SOGGA run on AgCuInGaSe4 (I-4), +3% biaxial strain in the (100) plane, other dimensions held finished: strain energy Es = 16.57 meV atom⁻¹, average in-plane normal stress (+ tensile, − compressive) = 3.529 GPa
PBEsol run on orthorhombic TiNbCo2Cu (Pmc21) finished: atomic volume = 13.2 Å³/atom
r2SCAN run on cubic ordered ZrAs0.25P0.75 (Pm-3m) (remark: without LO-TO splitting) finished: highest-frequency Γ mode without LO–TO splitting = 317 cm^-1
r²SCAN+rVV10 run on monoclinic ZrTeS2 (Pm) finished: DOS near EF (about ±0.2 eV) = 0.040 states/eV per atom